Relaxed structures from a DFT study of Te on Si's site at the perfect screw dislocation in Si (Fd-3m)

They can include metastable forms and reference structures, such as a clean host or a free molecule. Learned potentials proposed many of the starting structures, and made any amorphous part.

The defect in the dipole's cell (Si575Te), relaxed in r2SCAN:
576
Lattice="20.3435 -18.8596 1.9249 19.8426 18.8596 -1.9245 0 0 15.3992" pbc="T T T"
Si 28.891 9.812 -0.952
Si 13.286 8.966 -0.697
Si 26.658 9.068 -0.736
Si 13.28 6.61 -0.631
Si 15.506 9.771 -0.554
Si 24.413 13.012 -0.574
Si 17.763 5.874 -0.465
Si 24.44 5.922 -0.534
Si 19.981 6.682 -0.454
Si 19.975 9.039 -0.495
Si 22.196 9.845 -0.536
Si 15.511 12.129 -0.518
Si 22.191 12.203 -0.482
Si 17.728 12.933 -0.441
Si 17.789 3.52 -0.326
Si 17.708 15.288 -0.306
Si 19.917 16.105 -0.286
Si 13.566 -0.455 0.045
Si 32.502 0.349 0.028
Si 15.731 0.36 -0.035
Si 39.068 0.387 0.016
Si 19.854 18.457 -0.035
Si 5.597 0.443 0.083
Si 24.648 -3.503 0.386
Si 13.502 -2.813 0.358
Si 5.486 2.787 0.36
Si 34.535 3.485 0.413
Si 26.868 -2.695 0.533
Si 28.785 0.556 0.468
Si 11.318 -3.703 0.644
Si 32.32 2.677 0.566
Si 7.717 3.511 0.607
Si 11.306 -6.023 0.72
Si 7.711 5.886 0.7
Si 29.154 -6.656 0.83
Si 30.012 6.673 0.858
Si 30.021 9.031 0.927
Si 9.055 -6.688 1.046
Si 9.926 6.654 1.045
Si 9.928 9.018 0.963
Si 31.375 -5.902 1.183
Si 27.745 3.692 1.248
Si 27.759 6.011 1.174
Si 12.166 9.755 1.187
Si 25.544 9.854 1.234
Si 31.366 -3.528 1.264
Si 12.202 2.677 1.346
Si 14.411 5.838 1.338
Si 25.545 12.217 1.299
Si 6.763 -2.664 1.38
Si 16.632 6.642 1.435
Si 23.321 6.708 1.4
Si 16.629 8.998 1.386
Si 23.318 9.065 1.371
Si 18.849 9.804 1.43
Si 14.391 12.908 1.398
Si 4.545 -3.485 1.502
Si 33.598 -2.793 1.541
Si 25.563 2.794 1.53
Si 14.424 3.482 1.486
Si 21.102 5.904 1.477
Si 18.844 12.159 1.477
Si 21.06 12.968 1.467
Si 10.283 -0.55 1.602
Si 18.911 2.734 1.632
Si 21.121 3.548 1.607
Si 21.033 15.322 1.61
Si 25.5 0.434 1.836
Si 33.589 -0.453 1.912
Si 16.776 -0.433 1.947
Si 23.334 -0.379 1.911
Si 2.2 0.417 1.912
Si 12.402 0.353 1.88
Si 18.981 0.384 1.893
Si 6.675 -0.339 2.03
Si 35.779 0.365 1.962
Si 19.159 -16.121 2.189
Si 21.37 -15.304 2.206
Si 21.278 -3.539 2.201
Si 16.83 -2.786 2.18
Si 23.488 -2.721 2.244
Si 21.349 -12.949 2.335
Si 19.09 -6.699 2.335
Si 21.308 -5.893 2.343
Si 14.618 -3.59 2.288
Si 35.672 2.71 2.283
Si 4.361 3.575 2.286
Si 16.888 -12.214 2.381
Si 23.568 -12.146 2.407
Si 16.879 -9.858 2.427
Si 23.567 -9.788 2.437
Si 19.1 -9.055 2.381
Si 14.631 -5.945 2.42
Si 14.667 -13.016 2.477
Si 25.793 -6.624 2.506
Si 10.153 -2.774 2.512
Si 12.413 -9.09 2.627
Si 25.787 -8.98 2.572
Si 12.416 -6.742 2.632
Si 28.043 -3.486 2.573
Si 31.152 3.501 2.587
Si 28.03 -5.856 2.693
Si 8.812 2.867 2.654
Si 31.151 5.862 2.712
Si 8.709 0.561 2.932
Si 28.745 0.6 2.928
Si 28.892 9.833 2.905
Si 7.935 -5.867 3.037
Si 11.059 5.848 3.038
Si 32.522 -6.754 3.103
Si 28.896 2.909 3.107
Si 26.649 6.739 3.148
Si 26.657 9.089 3.141
Si 7.946 -3.498 3.156
Si 30.254 -2.761 3.199
Si 11.06 3.482 3.18
Si 13.288 6.622 3.222
Si 13.287 8.978 3.153
Si 24.433 5.937 3.324
Si 15.509 9.772 3.296
Si 22.193 9.839 3.311
Si 15.509 12.128 3.33
Si 24.411 13 3.265
Si 24.441 3.582 3.446
Si 17.756 5.867 3.383
Si 19.975 6.676 3.392
Si 19.972 9.032 3.353
Si 22.19 12.195 3.364
Si 17.726 12.935 3.411
Si 34.723 -3.596 3.453
Si 3.397 -2.717 3.486
Si 15.561 2.697 3.47
Si 17.777 3.511 3.519
Si 17.703 15.29 3.546
Si 36.935 -2.787 3.561
Si 22.233 2.771 3.555
Si 19.912 16.106 3.571
Si 26.722 -0.331 3.748
Si 3.241 -0.378 3.828
Si 20.086 -0.403 3.847
Si 36.922 -0.436 3.827
Si 15.601 0.355 3.823
Si 22.269 0.421 3.814
Si 13.377 -0.46 3.927
Si 5.406 0.436 3.903
Si 32.512 0.366 3.893
Si 39.114 0.385 3.862
Si 19.848 18.455 3.854
Si 22.495 -16.093 4.105
Si 17.948 -3.571 4.121
Si 20.157 -2.754 4.095
Si 30.388 -0.543 4.13
Si 18.042 -15.339 4.151
Si 24.632 -3.487 4.232
Si 13.489 -2.804 4.207
Si 5.472 2.795 4.212
Si 18.014 -12.984 4.284
Si 24.688 -12.931 4.335
Si 20.232 -12.177 4.271
Si 20.223 -9.821 4.308
Si 22.445 -9.016 4.348
Si 15.755 -6.726 4.333
Si 22.437 -6.658 4.293
Si 17.972 -5.925 4.254
Si 26.849 -2.662 4.349
Si 34.528 3.493 4.264
Si 13.541 -12.236 4.445
Si 15.759 -9.082 4.368
Si 24.659 -5.849 4.386
Si 32.307 2.691 4.409
Si 26.911 -12.15 4.503
Si 13.54 -9.884 4.507
Si 26.911 -9.795 4.513
Si 11.258 -3.525 4.458
Si 7.657 3.684 4.494
Si 11.266 -5.9 4.556
Si 7.669 6.002 4.566
Si 29.15 -6.686 4.68
Si 30.013 6.665 4.699
Si 29.141 -9.045 4.758
Si 9.931 9.021 4.813
Si 30.018 9.025 4.772
Si 9.051 -6.665 4.905
Si 9.922 6.664 4.89
Si 31.404 -6.025 5.005
Si 27.783 5.933 5.03
Si 31.417 -3.702 5.061
Si 27.777 3.577 5.108
Si 12.168 9.75 5.05
Si 25.528 9.88 5.089
Si 6.774 -2.696 5.202
Si 12.212 2.648 5.225
Si 14.41 5.829 5.191
Si 16.63 8.994 5.236
Si 23.311 9.071 5.223
Si 25.531 12.231 5.157
Si 14.389 12.901 5.248
Si 4.553 -3.503 5.341
Si 14.433 3.467 5.343
Si 21.092 5.909 5.328
Si 16.633 6.636 5.287
Si 23.309 6.715 5.252
Si 18.852 9.802 5.28
Si 18.849 12.159 5.325
Si 21.068 12.969 5.316
Si 33.601 -2.816 5.38
Si 25.562 2.801 5.373
Si 8.69 0.532 5.453
Si 18.9 2.737 5.479
Si 21.109 3.555 5.456
Si 21.044 15.325 5.456
Si 33.663 -0.459 5.724
Si 6.572 -0.372 5.736
Si 18.957 0.385 5.721
Si 25.612 0.452 5.651
Si 16.77 -0.436 5.752
Si 23.409 -0.37 5.752
Si 2.207 0.414 5.82
Si 35.83 0.358 5.788
Si 12.3 0.323 5.875
Si 19.173 -16.124 6.038
Si 16.822 -2.786 6.022
Si 21.382 -15.313 6.055
Si 14.613 -3.594 6.134
Si 21.28 -3.532 6.054
Si 23.491 -2.713 6.098
Si 35.678 2.7 6.12
Si 4.359 3.573 6.144
Si 21.356 -12.957 6.184
Si 16.886 -12.21 6.232
Si 19.1 -9.051 6.234
Si 19.091 -6.695 6.189
Si 21.309 -5.888 6.195
Si 14.664 -13.01 6.333
Si 23.574 -12.155 6.258
Si 16.879 -9.854 6.279
Si 23.565 -9.799 6.286
Si 25.783 -6.656 6.348
Si 14.631 -5.948 6.261
Si 12.407 -9.085 6.449
Si 25.792 -9.018 6.415
Si 12.408 -6.729 6.434
Si 27.998 -3.512 6.381
Si 8.821 2.755 6.361
Si 31.122 3.488 6.439
Si 28.008 -5.876 6.532
Si 10.164 -2.882 6.506
Si 30.367 -0.59 6.63
Si 31.135 5.856 6.56
Si 10.266 -0.577 6.782
Si 28.889 9.82 6.751
Si 7.919 -5.861 6.898
Si 30.245 -2.897 6.891
Si 11.042 5.846 6.882
Si 32.52 -6.765 6.974
Si 7.917 -3.496 7.036
Si 28.888 2.81 7.016
Si 11.029 3.478 7.003
Si 26.64 6.746 6.962
Si 13.287 8.963 7.006
Si 26.651 9.089 6.971
Si 13.28 6.608 7.071
Si 15.508 9.766 7.145
Si 24.414 13.01 7.131
Si 17.763 5.875 7.238
Si 24.429 5.939 7.167
Si 19.981 6.682 7.249
Si 19.975 9.038 7.208
Si 22.196 9.844 7.167
Si 15.509 12.122 7.178
Si 22.192 12.202 7.22
Si 34.719 -3.604 7.298
Si 3.418 -2.721 7.33
Si 15.579 2.704 7.331
Si 24.436 3.586 7.289
Si 17.726 12.93 7.257
Si 36.925 -2.79 7.415
Si 22.226 2.772 7.397
Si 17.789 3.521 7.378
Si 17.705 15.285 7.391
Si 19.915 16.103 7.414
Si 32.381 0.316 7.589
Si 22.252 0.419 7.628
Si 13.568 -0.453 7.748
Si 3.379 -0.377 7.691
Si 20.056 -0.403 7.681
Si 26.608 -0.379 7.658
Si 36.866 -0.441 7.702
Si 15.733 0.363 7.669
Si 39.057 0.383 7.725
Si 19.849 18.454 7.668
Si 5.601 0.442 7.787
Si 28.719 0.573 7.794
Si 20.148 -2.754 7.943
Si 22.491 -16.092 7.969
Si 18.044 -15.34 7.994
Si 17.938 -3.566 7.969
Si 18.014 -12.986 8.13
Si 20.232 -12.18 8.116
Si 22.433 -6.666 8.143
Si 17.964 -5.922 8.104
Si 24.627 -3.509 8.077
Si 13.504 -2.812 8.059
Si 5.487 2.786 8.062
Si 34.52 3.468 8.097
Si 24.69 -12.931 8.195
Si 20.223 -9.825 8.156
Si 15.752 -9.082 8.218
Si 22.443 -9.022 8.196
Si 15.745 -6.725 8.184
Si 24.654 -5.867 8.23
Si 26.846 -2.7 8.203
Si 32.299 2.644 8.218
Si 13.525 -12.227 8.294
Si 11.319 -3.701 8.345
Si 7.718 3.51 8.308
Si 26.905 -12.132 8.402
Si 13.524 -9.863 8.353
Si 26.907 -9.783 8.39
Si 11.307 -6.02 8.421
Si 7.711 5.885 8.401
Si 29.143 -6.68 8.524
Si 29.143 -9.042 8.609
Si 30.013 6.669 8.552
Si 30.021 9.029 8.626
Si 9.055 -6.682 8.748
Si 9.926 6.654 8.746
Si 9.927 9.018 8.665
Si 31.379 -5.968 8.848
Si 31.392 -3.614 8.869
Si 27.742 3.695 8.923
Si 27.757 6.014 8.865
Si 12.163 9.76 8.889
Si 25.546 9.853 8.947
Si 12.202 2.678 9.048
Si 14.41 5.843 9.043
Si 25.546 12.216 9.007
Si 6.765 -2.664 9.082
Si 16.632 6.644 9.137
Si 23.321 6.71 9.108
Si 16.628 9 9.089
Si 23.318 9.067 9.076
Si 18.849 9.804 9.132
Si 14.388 12.902 9.092
Si 4.547 -3.487 9.205
Si 33.589 -2.828 9.224
Si 25.555 2.804 9.212
Si 14.424 3.485 9.19
Si 21.102 5.905 9.183
Si 18.842 12.159 9.177
Si 21.059 12.967 9.167
Si 10.284 -0.549 9.303
Si 18.913 2.735 9.337
Si 21.124 3.549 9.315
Si 21.031 15.321 9.31
Si 33.455 -0.486 9.532
Si 25.463 0.444 9.502
Si 23.307 -0.383 9.599
Si 35.686 0.348 9.633
Si 2.197 0.416 9.614
Si 12.403 0.354 9.582
Si 18.98 0.385 9.606
Si 16.776 -0.433 9.655
Si 6.679 -0.339 9.732
Si 19.156 -16.125 9.891
Si 21.367 -15.308 9.909
Si 21.273 -3.542 9.9
Si 16.83 -2.786 9.884
Si 23.482 -2.723 9.94
Si 21.346 -12.953 10.036
Si 19.087 -6.703 10.036
Si 21.305 -5.895 10.044
Si 14.618 -3.59 9.99
Si 35.645 2.695 9.975
Si 4.361 3.576 9.987
Si 16.879 -12.223 10.078
Si 23.565 -12.151 10.108
Si 16.874 -9.864 10.126
Si 23.563 -9.794 10.137
Si 19.096 -9.059 10.081
Si 14.631 -5.945 10.121
Si 14.655 -13.028 10.17
Si 25.781 -6.638 10.2
Si 28.003 -3.516 10.24
Si 10.154 -2.773 10.213
Si 28.644 0.611 10.226
Si 12.413 -9.091 10.327
Si 25.782 -8.99 10.271
Si 12.416 -6.743 10.333
Si 31.153 3.471 10.257
Si 28.019 -5.88 10.389
Si 8.813 2.868 10.355
Si 31.148 5.839 10.403
Si 8.712 0.563 10.634
Si 28.894 9.824 10.607
Si 7.936 -5.867 10.741
Si 11.059 5.851 10.74
Si 32.514 -6.749 10.806
Si 30.259 -2.976 10.786
Si 28.9 2.861 10.756
Si 26.665 9.067 10.848
Si 7.947 -3.498 10.858
Si 11.06 3.484 10.881
Si 13.284 6.634 10.927
Si 26.666 6.707 10.862
Si 13.281 8.995 10.862
Si 24.441 5.929 11.027
Si 15.507 9.779 10.998
Si 22.192 9.839 11.015
Si 15.504 12.135 11.033
Si 24.409 13.001 10.969
Si 34.718 -3.604 11.148
Si 17.756 5.868 11.085
Si 19.975 6.677 11.096
Si 19.972 9.033 11.055
Si 22.189 12.196 11.066
Si 17.722 12.939 11.109
Si 3.396 -2.717 11.187
Si 15.562 2.696 11.171
Si 17.778 3.512 11.223
Si 24.459 3.574 11.151
Si 17.697 15.294 11.245
Si 36.927 -2.789 11.255
Si 22.247 2.766 11.258
Si 19.908 16.107 11.267
Si 26.737 -0.34 11.356
Si 3.243 -0.377 11.527
Si 36.866 -0.437 11.506
Si 15.601 0.354 11.528
Si 22.295 0.416 11.529
Si 39.076 0.383 11.548
Si 19.835 18.457 11.538
Si 13.377 -0.461 11.63
Si 20.103 -0.404 11.556
Si 5.408 0.438 11.602
Si 32.573 0.394 11.61
Si 22.495 -16.094 11.806
Si 18.024 -15.351 11.848
Si 17.951 -3.572 11.822
Si 20.162 -2.756 11.799
Si 24.642 -3.484 11.922
Si 13.489 -2.805 11.908
Te 30.198 -0.57 11.868
Si 5.473 2.796 11.912
Si 18.003 -12.993 11.982
Si 24.688 -12.93 12.035
Si 20.225 -12.182 11.97
Si 20.22 -9.824 12.008
Si 22.444 -9.017 12.048
Si 15.754 -6.73 12.033
Si 22.44 -6.657 11.993
Si 17.972 -5.927 11.955
Si 26.864 -2.66 12.038
Si 34.512 3.482 11.965
Si 13.535 -12.248 12.141
Si 15.755 -9.087 12.067
Si 24.664 -5.848 12.084
Si 32.272 2.705 12.125
Si 26.911 -12.147 12.204
Si 13.536 -9.893 12.205
Si 26.913 -9.792 12.214
Si 11.258 -3.528 12.159
Si 7.658 3.687 12.194
Si 11.266 -5.903 12.257
Si 7.671 6.007 12.266
Si 29.15 -6.679 12.384
Si 30.023 6.639 12.401
Si 29.142 -9.039 12.46
Si 9.931 9.03 12.517
Si 30.02 9.006 12.471
Si 9.052 -6.671 12.606
Si 9.923 6.671 12.591
Si 31.4 -6.01 12.715
Si 27.812 5.859 12.735
Si 31.413 -3.682 12.776
Si 27.826 3.473 12.838
Si 12.161 9.78 12.76
Si 25.533 9.871 12.788
Si 6.773 -2.695 12.902
Si 12.212 2.648 12.924
Si 14.409 5.831 12.889
Si 16.629 8.998 12.936
Si 23.314 9.065 12.924
Si 25.532 12.225 12.856
Si 4.552 -3.502 13.042
Si 14.431 3.468 13.042
Si 21.097 5.905 13.029
Si 16.631 6.639 12.987
Si 23.316 6.707 12.955
Si 18.85 9.805 12.98
Si 18.847 12.163 13.023
Si 14.39 12.914 12.955
Si 21.066 12.972 13.014
Si 33.606 -2.82 13.078
Si 25.587 2.779 13.077
Si 8.69 0.533 13.153
Si 18.907 2.735 13.179
Si 21.118 3.55 13.158
Si 21.041 15.328 13.154
Si 6.572 -0.371 13.435
Si 18.966 0.383 13.425
Si 25.716 0.438 13.353
Si 33.643 -0.478 13.477
Si 16.777 -0.438 13.453
Si 23.48 -0.374 13.454
Si 2.198 0.416 13.51
Si 35.816 0.356 13.489
Si 12.297 0.323 13.575
Si 19.161 -16.126 13.734
Si 16.824 -2.788 13.722
Si 21.375 -15.314 13.752
Si 14.614 -3.597 13.833
Si 21.294 -3.53 13.754
Si 23.513 -2.716 13.8
Si 35.667 2.698 13.824
Si 4.358 3.576 13.841
Si 21.354 -12.957 13.883
Si 16.88 -12.217 13.931
Si 19.098 -9.053 13.933
Si 19.094 -6.696 13.889
Si 21.314 -5.887 13.895
Si 14.655 -13.018 14.033
Si 23.574 -12.151 13.957
Si 16.876 -9.859 13.979
Si 23.57 -9.793 13.986
Si 25.795 -6.64 14.048
Si 14.63 -5.952 13.961
Si 12.406 -9.094 14.15
Si 25.798 -9.006 14.116
Si 12.407 -6.736 14.134
Si 28.019 -3.471 14.092
Si 8.821 2.756 14.06
Si 28.023 -5.845 14.234
Si 10.163 -2.884 14.205
Si 31.124 3.469 14.176
Si 31.138 5.841 14.274
Si 10.264 -0.578 14.481
Si 7.918 -5.864 14.596
Si 30.269 -2.851 14.636
Si 11.042 5.847 14.581
Si 32.511 -6.724 14.7
Si 7.916 -3.498 14.735
Si 11.029 3.479 14.702
Si 26.656 6.717 14.654
Si 30.481 -0.528 14.797
Si 28.926 2.726 14.808
Si 34.717 -3.592 15.012
Si 3.415 -2.718 15.027
Si 15.579 2.702 15.026
Si 24.453 3.567 14.994
Si 36.927 -2.784 15.118
Si 22.239 2.765 15.097
Si 22.291 0.412 15.325
Si 3.373 -0.375 15.384
Si 20.083 -0.405 15.376
Si 26.699 -0.372 15.416
Si 36.882 -0.436 15.398
Si 20.156 -2.754 15.641
Si 22.489 -16.09 15.665
Si 18.037 -15.342 15.692
Si 17.944 -3.566 15.667
Si 18.012 -12.987 15.829
Si 20.231 -12.18 15.815
Si 22.44 -6.663 15.843
Si 17.966 -5.922 15.803
Si 24.691 -12.927 15.894
Si 20.224 -9.824 15.855
Si 15.751 -9.084 15.918
Si 22.445 -9.019 15.895
Si 15.746 -6.726 15.883
Si 24.663 -5.86 15.933
Si 13.526 -12.234 16
Si 26.907 -12.124 16.101
Si 13.523 -9.869 16.054
Si 26.912 -9.772 16.091
Si 29.147 -9.024 16.311
